Calculated properties

formula; symmetry; system; method; remark; enthalpy of solution at saturation [eV]; volume change ΔV [Å³ per solute atom]
orthorhombic La-Ni-Zn compound La₃Ni₃Zn; Cmcm, no. 63; dilute Ga dopant; r2SCAN; it replaces Zn; 0.12; 0.9